Calculated properties

RhCuAl4 [R-3m] by DFT-PBEsol => elastic constant C33 185.7 GPa, elastic constant C44 49.20 GPa, Drude plasma energy (mean over directions) 6.819 eV, Drude plasma energy (in the basal plane) 7.157 eV, Drude plasma energy (along c) 6.086 eV, resistivity times mean free path, ρλ (mean over directions) 9.896 10⁻¹⁶ Ω m²
AgIrCu [P4/nmm] by DFT-PBEsol => elastic constant C33 218.8 GPa, elastic constant C44 85.49 GPa, Drude plasma energy (mean over directions) 6.077 eV, Drude plasma energy (in the basal plane) 7.064 eV, Drude plasma energy (along c) 3.315 eV, resistivity times mean free path, ρλ (mean over directions) 7.826 10⁻¹⁶ Ω m²
Cd2BaO3 [P-3m1] by DFT (LDA) => elastic constant C33 182.7 GPa, elastic constant C44 53.51 GPa, Poisson's ratio (Hill average) 0.346, longitudinal speed of sound in a polycrystal 4.965 km/s, transverse speed of sound in a polycrystal 2.410 km/s, elastic Debye temperature 329.5 K
ordered Zr0.25Ti0.75S1.75Se0.25 [P3m1] by rVV10 => elastic constant C33 44.98 GPa, elastic constant C44 11.79 GPa, Poisson's ratio (Hill average) 0.237
InAl2P3 [I-4m2] by DFT-r2SCAN => elastic constant C33 121.9 GPa, elastic constant C44 58.31 GPa, Poisson's ratio (Hill average) 0.270, Vickers hardness (empirical estimate) 6.821 GPa, longitudinal speed of sound in a polycrystal 6.615 km/s, transverse speed of sound in a polycrystal 3.711 km/s
Ti5Sc [P-62m] by DFT-PBEsol => elastic constant C33 181.3 GPa, elastic constant C44 45.33 GPa, Drude plasma energy (mean over directions) 2.917 eV, Drude plasma energy (in the basal plane) 3.162 eV, Drude plasma energy (along c) 2.352 eV, resistivity times mean free path, ρλ (mean over directions) 17.27 10⁻¹⁶ Ω m²
ZrHf3CN2 [I4mm] by DFT-PBEsol => elastic constant C33 383.9 GPa, elastic constant C44 127.9 GPa, Poisson's ratio (Hill average) 0.272, longitudinal speed of sound in a polycrystal 5.718 km/s, transverse speed of sound in a polycrystal 3.201 km/s, elastic Debye temperature 446.2 K
ordered Mo0.5W0.5O2 [P-421m] by DFT-PBEsol => elastic constant C33 448.1 GPa, elastic constant C44 134.6 GPa, Poisson's ratio (Hill average) 0.291
AlLiS2 [P-4m2] by DFT (LDA) => elastic constant C33 73.17 GPa, elastic constant C44 23.05 GPa, Poisson's ratio (Hill average) 0.327, longitudinal speed of sound in a polycrystal 6.242 km/s, transverse speed of sound in a polycrystal 3.168 km/s, elastic Debye temperature 397.2 K
W2GeC [P63/mmc] by DFT-PBEsol => elastic constant C33 352.6 GPa, elastic constant C44 115.6 GPa, Poisson's ratio (Hill average) 0.348, longitudinal speed of sound in a polycrystal 5.056 km/s, transverse speed of sound in a polycrystal 2.442 km/s, elastic Debye temperature 346.4 K
InZr6Al [P4/mmm] by DFT-HSE06 => elastic constant C33 156.0 GPa, elastic constant C44 76.51 GPa, Poisson's ratio (Hill average) 0.253, longitudinal speed of sound in a polycrystal 5.229 km/s, transverse speed of sound in a polycrystal 3.005 km/s, elastic Debye temperature 357.3 K
YPd6Ga [P4/mmm] by DFT-PBEsol => elastic constant C33 203.5 GPa, elastic constant C44 81.99 GPa, Poisson's ratio (Hill average) 0.356, longitudinal speed of sound in a polycrystal 4.678 km/s, transverse speed of sound in a polycrystal 2.212 km/s, elastic Debye temperature 296.8 K
Pd3Pt5 [R-3m] by DFT-PBEsol => elastic constant C33 371.5 GPa, elastic constant C44 56.96 GPa, Poisson's ratio (Hill average) 0.376, longitudinal speed of sound in a polycrystal 4.404 km/s, transverse speed of sound in a polycrystal 1.962 km/s, elastic Debye temperature 268.4 K
Al4NAs2Bi [I-4] by DFT (LDA) => elastic constant C33 114.7 GPa, elastic constant C44 56.90 GPa, Poisson's ratio (Hill average) 0.280, longitudinal speed of sound in a polycrystal 5.295 km/s, transverse speed of sound in a polycrystal 2.929 km/s, elastic Debye temperature 357.7 K
CdMg2S3 [I-4m2] by DFT (LDA) => elastic constant C33 73.84 GPa, elastic constant C44 28.08 GPa, Poisson's ratio (Hill average) 0.368, longitudinal speed of sound in a polycrystal 5.284 km/s, transverse speed of sound in a polycrystal 2.417 km/s, elastic Debye temperature 287.5 K
HfV2C2N [P3m1] by DFT-PBEsol => elastic constant C33 516.0 GPa, elastic constant C44 203.8 GPa, Drude plasma energy (mean over directions) 3.452 eV, Drude plasma energy (in the basal plane) 3.969 eV, Drude plasma energy (along c) 2.061 eV, resistivity times mean free path, ρλ (mean over directions) 15.22 10⁻¹⁶ Ω m²
CrTiN [P4/nmm] by DFT-PBEsol => elastic constant C33 515.0 GPa, elastic constant C44 134.7 GPa, Poisson's ratio (Hill average) 0.252, longitudinal speed of sound in a polycrystal 8.944 km/s, transverse speed of sound in a polycrystal 5.150 km/s, elastic Debye temperature 787.5 K
Cu2MgGeTe4 [I-42m] by DFT-r2SCAN => elastic constant C33 67.41 GPa, elastic constant C44 29.36 GPa, Poisson's ratio (Hill average) 0.318, longitudinal speed of sound in a polycrystal 3.900 km/s, transverse speed of sound in a polycrystal 2.015 km/s, elastic Debye temperature 220.1 K
ordered Nb2CSi0.5Sn0.5 [P-6m2] by DFT-PBEsol => elastic constant C33 298.6 GPa, elastic constant C44 139.9 GPa, Poisson's ratio (Hill average) 0.285, longitudinal speed of sound in a polycrystal 6.507 km/s, transverse speed of sound in a polycrystal 3.569 km/s, elastic Debye temperature 484.9 K
TiSi2Se6 [P-31m] by vdW-DF2 => elastic constant C33 93.10 GPa, elastic constant C44 29.90 GPa, Poisson's ratio (Hill average) 0.295, longitudinal speed of sound in a polycrystal 4.650 km/s, transverse speed of sound in a polycrystal 2.506 km/s, elastic Debye temperature 291.3 K
W3MoAl2C2 [P3m1] by DFT-PBEsol => elastic constant C33 374.3 GPa, elastic constant C44 145.1 GPa, Poisson's ratio (Hill average) 0.274, longitudinal speed of sound in a polycrystal 5.682 km/s, transverse speed of sound in a polycrystal 3.170 km/s, elastic Debye temperature 446.3 K
Mo3ZrSe2Te6 [P3m1] by rVV10 => elastic constant C33 49.64 GPa, elastic constant C44 10.98 GPa, Poisson's ratio (Hill average) 0.310
W3Ta2HfC6 [P4/mmm] by DFT-PBEsol => elastic constant C33 798.0 GPa, elastic constant C44 171.4 GPa, Poisson's ratio (Hill average) 0.245, longitudinal speed of sound in a polycrystal 6.508 km/s, transverse speed of sound in a polycrystal 3.781 km/s, elastic Debye temperature 566.3 K
ordered Rb0.5K0.5Ba0.5Sr0.5I3 [R3] by DFT-PBEsol => elastic constant C33 13.69 GPa, elastic constant C44 4.74 GPa, highest zone-centre vibration of the computed cell 119.1 cm⁻¹, energy of mixing from K2BaSrI6 and Rb2BaSrI6 in the R3 structure 1.255 meV/atom, Poisson's ratio (Hill average) 0.378, longitudinal speed of sound in a polycrystal 2.205 km/s
Pb2CdSnS4 [R3m] by DFT-PBEsol => elastic constant C33 91.16 GPa, elastic constant C44 33.11 GPa, Poisson's ratio (Hill average) 0.323, longitudinal speed of sound in a polycrystal 3.846 km/s, transverse speed of sound in a polycrystal 1.965 km/s, elastic Debye temperature 228.4 K
ordered Sn0.9Si0.1 [R3m] by DFT (LDA) => elastic constant C33 99.23 GPa, elastic constant C44 26.83 GPa, Poisson's ratio (Hill average) 0.249, Vickers hardness (empirical estimate) 4.422 GPa, longitudinal speed of sound in a polycrystal 3.893 km/s, transverse speed of sound in a polycrystal 2.250 km/s
Hf2ZrB6 [P6/mmm] by DFT-r2SCAN => elastic constant C33 462.4 GPa, elastic constant C44 266.8 GPa, Poisson's ratio (Hill average) 0.131, longitudinal speed of sound in a polycrystal 7.889 km/s, transverse speed of sound in a polycrystal 5.141 km/s, elastic Debye temperature 778.8 K
Pd2RaBaO6 [P3m1] by DFT-PBEsol => elastic constant C33 190.7 GPa, elastic constant C44 13.00 GPa, Poisson's ratio (Hill average) 0.317, longitudinal speed of sound in a polycrystal 3.805 km/s, transverse speed of sound in a polycrystal 1.969 km/s, elastic Debye temperature 265.0 K
Rh4Ni [I4/m] by DFT-PBEsol => elastic constant C33 416.0 GPa, elastic constant C44 187.9 GPa, Poisson's ratio (Hill average) 0.277, longitudinal speed of sound in a polycrystal 6.308 km/s, transverse speed of sound in a polycrystal 3.506 km/s, elastic Debye temperature 495.1 K
WHf3Se8 [P-6m2] by rVV10 => elastic constant C33 42.73 GPa, elastic constant C44 5.84 GPa, Poisson's ratio (Hill average) 0.304
LaCuZnAl2 [I-4m2] by DFT-PBEsol => elastic constant C33 125.2 GPa, elastic constant C44 1.76 GPa, Drude plasma energy (mean over directions) 5.200 eV, Drude plasma energy (in the basal plane) 5.039 eV, Drude plasma energy (along c) 5.509 eV, resistivity times mean free path, ρλ (mean over directions) 12.87 10⁻¹⁶ Ω m²
Lu4SnC2Bi [P-6m2] by DFT-HSE06 => elastic constant C33 172.1 GPa, elastic constant C44 50.91 GPa, Poisson's ratio (Hill average) 0.245, longitudinal speed of sound in a polycrystal 3.971 km/s, transverse speed of sound in a polycrystal 2.309 km/s, elastic Debye temperature 276.5 K